First-principles data

Al2W2O7 (space group C2/m) by DFT (PBEsol) → D(E) averaged from about 0.4 eV below to about 0.4 eV above E_F 0.234 states/eV per atom